Computed values

CuZnSn (F-43m), 119Sn Mössbauer spectrum
functional: r2SCAN
isomer shift against CaSnO3 or SnO2 (Sn): 1.91 mm/s
quadrupole splitting (Sn): 0.00 mm/s

Nb14InSn (Cmmm), 119Sn Mössbauer spectrum
functional: r2SCAN
isomer shift against CaSnO3 or SnO2 (Sn): 1.49 mm/s
quadrupole splitting (Sn): 0.34 mm/s
field gradient Vzz (Sn): -3.98 ×10²¹ V/m²
field gradient's asymmetry (Sn): 0.32

Ti5Sn2As2 (Cmce), 119Sn Mössbauer spectrum
functional: r2SCAN
isomer shift against CaSnO3 or SnO2 (Sn): 1.89 mm/s
quadrupole splitting (Sn): -1.58 mm/s
field gradient Vzz (Sn): 17.4 ×10²¹ V/m²
field gradient's asymmetry (Sn): 0.77

Sn<sub>2</sub>Ir<sub>2</sub>La<sub>5</sub> (No. 64), Mössbauer hyperfine parameters of 119Sn
functional: r2SCAN
isomer shift against CaSnO3 or SnO2 (Sn): 2.15 mm/s
quadrupole splitting (Sn): -2.08 mm/s
field gradient Vzz (Sn): 24.9 ×10²¹ V/m²
field gradient's asymmetry (Sn): 0.19

SnAlAu<sub>6</sub> (No. 12), Mössbauer hyperfine parameters of 119Sn
functional: r2SCAN
isomer shift against CaSnO3 or SnO2 (Sn): 2.57 mm/s
quadrupole splitting (Sn): 0.61 mm/s
field gradient Vzz (Sn): -7.40 ×10²¹ V/m²
field gradient's asymmetry (Sn): 0.11

SnTl<sub>4</sub>S<sub>4</sub> (No. 14), Mössbauer hyperfine parameters of 119Sn
functional: r²SCAN+rVV10
isomer shift against CaSnO3 or SnO2 (Sn): 1.32 mm/s
quadrupole splitting (Sn): -0.17 mm/s
field gradient Vzz (Sn): 1.85 ×10²¹ V/m²
field gradient's asymmetry (Sn): 0.72

Sn<sub>12</sub>InPd<sub>4</sub> (No. 204), Mössbauer hyperfine parameters of 119Sn
functional: r2SCAN
isomer shift against CaSnO3 or SnO2 (Sn): 2.37 mm/s
quadrupole splitting (Sn): 0.88 mm/s
field gradient Vzz (Sn): -10.4 ×10²¹ V/m²
field gradient's asymmetry (Sn): 0.37

Bi2SnTe4 (R-3m), 119Sn Mössbauer spectrum
functional: r²SCAN+rVV10
isomer shift against CaSnO3 or SnO2 (Sn): 3.52 mm/s
quadrupole splitting (Sn): -0.04 mm/s
field gradient Vzz (Sn): 0.48 ×10²¹ V/m²
field gradient's asymmetry (Sn): 0.00

Sn<sub>2</sub>RbCs<sub>2</sub>Br<sub>7</sub> (No. 139), Mössbauer hyperfine parameters of 119Sn
functional: r²SCAN+rVV10
isomer shift against CaSnO3 or SnO2 (Sn): 4.06 mm/s
quadrupole splitting (Sn): 0.03 mm/s
field gradient Vzz (Sn): -0.41 ×10²¹ V/m²
field gradient's asymmetry (Sn): 0.00

iron distannide (FeSn<sub>2</sub>) (No. 225), Mössbauer hyperfine parameters of 119Sn
functional: r2SCAN
isomer shift against CaSnO3 or SnO2 (Sn): 2.01 mm/s
quadrupole splitting (Sn): -0.06 mm/s
field gradient Vzz (Sn): 0.68 ×10²¹ V/m²
field gradient's asymmetry (Sn): 0.00

SnIn<sub>4</sub>S<sub>7</sub> (No. 31), Mössbauer hyperfine parameters of 119Sn
functional: r²SCAN+rVV10
isomer shift against CaSnO3 or SnO2 (Sn): 3.54 mm/s
quadrupole splitting (Sn): 1.15 mm/s
field gradient Vzz (Sn): -13.8 ×10²¹ V/m²
field gradient's asymmetry (Sn): 0.20

SnPdCe (No. 62), Mössbauer hyperfine parameters of 119Sn
functional: r2SCAN
isomer shift against CaSnO3 or SnO2 (Sn): 1.79 mm/s
quadrupole splitting (Sn): -0.79 mm/s
field gradient Vzz (Sn): 9.57 ×10²¹ V/m²
field gradient's asymmetry (Sn): 0.05